Computed values

layered hexagonal (held flat) Al0.75Sc0.25N with Gd on 16.7% of the cation sites, stress-free, one quasi-random Al28Sc12Gd8N48 cell by DFT (LDA) (remark: not checked against measurements) => energy relative to the wurtzite phase 98.9 meV per formula unit
rock salt Al0.75Sc0.25N with Zn on 8.33% of the cation sites and Si on 8.33% of the cation sites, stress-free, one quasi-random Al28Sc12Si4Zn4N48 cell by DFT (LDA) (remark: the same calculation in r2SCAN+rVV10 missed its lab check) => energy relative to the wurtzite phase 147.8 meV per formula unit
rock salt AlN with Zn on 6.25% of the cation sites and W on 2.08% of the cation sites, stress-free, one quasi-random Al44Zn3WN48 cell by HSE06 on r2SCAN+rVV10 geometries (remark: the same calculation in r2SCAN+rVV10 missed its lab check) => energy relative to the wurtzite phase 303.7 meV per formula unit
zinc blende Al0.75Sc0.25N with Lu on 4.17% of the cation sites, stress-free, one quasi-random Al34Sc12Lu2N48 cell by HSE06 on r2SCAN+rVV10 geometries (remark: not checked against measurements) => energy relative to the wurtzite phase 116.5 meV per formula unit
planar-constrained hexagonal h-AlN with 4.17% of the cations replaced by Zn and 4.17% by Zr, σ = 0, single SQS configuration, Al₄₄Zn₂Zr₂N₄₈ by r2SCAN+rVV10 (remark: not checked against measurements) => energy relative to the wurtzite phase 205.0 meV per formula unit
AlN with 33.3% cation-site In doping in the layered-hexagonal (h-BN-type) phase, layers held planar, σ = 0, single SQS configuration, Al₃₂In₁₆N₄₈ by DFT-r2SCAN (remark: not checked against measurements) => energy relative to the wurtzite phase 355.7 meV per formula unit
B3-type GaN with cation-site occupancies of 8.33% Zn and 4.17% Ta, σ = 0, single SQS configuration, Ga₄₂Zn₄Ta₂N₄₈ by HSE06 on r2SCAN+rVV10 geometries (remark: not checked against measurements) => energy relative to the wurtzite phase 53.8 meV per formula unit
Mg+Mo co-substituted rocksalt AlN (cation-site fractions: 12.5% Mg, 4.17% Mo), σ = 0, single SQS configuration, Al₄₀Mg₆Mo₂N₄₈ by r2SCAN+rVV10 (remark: this method missed its lab check) => energy relative to the wurtzite phase 185.7 meV per formula unit
GaN with 8.33% cation-site Lu doping in the layered-hexagonal (h-BN-type) phase, layers held planar, σ = 0, single SQS configuration, Ga₄₄Lu₄N₄₈ by DFT (LDA) (remark: not checked against measurements) => energy relative to the wurtzite phase 408.4 meV per formula unit
Mg+Si co-substituted rocksalt GaN (cation-site fractions: 4.17% Mg, 4.17% Si), σ = 0, single SQS configuration, Ga₄₄Mg₂Si₂N₄₈ by r2SCAN+rVV10 (remark: this method missed its lab check) => energy relative to the wurtzite phase 842.1 meV per formula unit
planar-constrained hexagonal h-AlN with 4.17% of the cations replaced by Ca and 4.17% by Ti, σ = 0, single SQS configuration, Al₄₄Ca₂Ti₂N₄₈ by r2SCAN+rVV10 (remark: not checked against measurements) => energy relative to the wurtzite phase 195.1 meV per formula unit
rock salt-type AlN:In (8.33% of cations), σ = 0, single SQS configuration, Al₄₄In₄N₄₈ by DFT (LDA) (remark: the same calculation in r2SCAN+rVV10 missed its lab check) => energy relative to the wurtzite phase 288.7 meV per formula unit
AlN with 50% cation-site Y doping in the layered-hexagonal (h-BN-type) phase, layers held planar, σ = 0, single SQS configuration, Al₂₄Y₂₄N₄₈ by r2SCAN+rVV10 (remark: not checked against measurements) => energy relative to the wurtzite phase 145.1 meV per formula unit
cation-deficient rocksalt Zn₀.₆₇Mg₀.₃₃O with 2.08% Ge and 2.08% compensating vacancies on the cation sublattice, σ = 0, single SQS configuration, Zn₃₀Mg₁₆GeO₄₈ by DFT-r2SCAN (remark: the same calculation in r2SCAN+rVV10 missed its lab check) => energy relative to the wurtzite phase 29.3 meV per formula unit
AlN with 4.17% cation-site Yb doping in the layered-hexagonal (h-BN-type) phase, layers held planar, σ = 0, single SQS configuration, Al₄₆Yb₂N₄₈ by DFT-r2SCAN (remark: not checked against measurements) => energy relative to the wurtzite phase 225.0 meV per formula unit
rock salt Al0.67Sc0.33N with Be on 2.08% of the cation sites and O on 2.08% of the anion sites, stress-free, one quasi-random Al31Sc16BeN47O cell by DFT-r2SCAN (remark: the same calculation in r2SCAN+rVV10 missed its lab check) => energy relative to the wurtzite phase 152.8 meV per formula unit
Zn+Mo co-substituted rocksalt AlN (cation-site fractions: 12.5% Zn, 4.17% Mo), σ = 0, single SQS configuration, Al₄₀Zn₆Mo₂N₄₈ by DFT-PBEsol (remark: the same calculation in r2SCAN+rVV10 missed its lab check) => energy relative to the wurtzite phase 223.4 meV per formula unit
cation-anion co-doped bulk AlN in the graphite-like hexagonal phase (sheets held planar, Mg replacing 8.33% of cations and O replacing 8.33% of anions), σ = 0, single SQS configuration, Al₄₄Mg₄N₄₄O₄ by DFT-PBEsol (remark: not checked against measurements) => energy relative to the wurtzite phase 150.2 meV per formula unit
rock salt AlN with Gd on 16.7% of the cation sites, stress-free, one quasi-random Al40Gd8N48 cell by DFT-r2SCAN (remark: the same calculation in r2SCAN+rVV10 missed its lab check) => energy relative to the wurtzite phase 452.5 meV per formula unit
GaN with 41.7% cation-site Lu doping in the layered-hexagonal (h-BN-type) phase, layers held planar, σ = 0, single SQS configuration, Ga₂₈Lu₂₀N₄₈ by r2SCAN+rVV10 (remark: not checked against measurements) => energy relative to the wurtzite phase 176.7 meV per formula unit
rock salt-type ZnO:Mg (50% of cations), σ = 0, single SQS configuration, Zn₂₄Mg₂₄O₄₈ by DFT (LDA) (remark: the same calculation in r2SCAN+rVV10 missed its lab check) => energy relative to the wurtzite phase -33.7 meV per formula unit
rocksalt (RS) Al₀.₆₇Sc₀.₃₃N supercell with 12.5 substitutional Be atoms per 100 cation sites and 4.17 compensating vacancies per 100 N sites, σ = 0, single SQS configuration, Al₂₆Sc₁₆Be₆N₄₆ by r2SCAN+rVV10 (remark: this method missed its lab check) => energy relative to the wurtzite phase 81.8 meV per formula unit
zinc blende Al0.83Sc0.17N with compensating vacancies on 4.17% of the cation sites and compensating vacancies on 4.17% of the N sites, stress-free, one quasi-random Al38Sc8N46 cell by HSE06 on r2SCAN+rVV10 geometries (remark: not checked against measurements) => energy relative to the wurtzite phase 75.0 meV per formula unit
planar-constrained hexagonal h-GaN with 12.5% of the cations replaced by Ca and 12.5% by Hf, σ = 0, single SQS configuration, Ga₃₆Ca₆Hf₆N₄₈ by DFT-PBEsol (remark: not checked against measurements) => energy relative to the wurtzite phase 257.6 meV per formula unit